First-principles data

Formula, Space group, Case, Functional, CBM effective mass [m₀]
CaSi₂O₅, "C2/c, #15", with the lattice vectors of CaGe₂O₅, r²SCAN, 0.40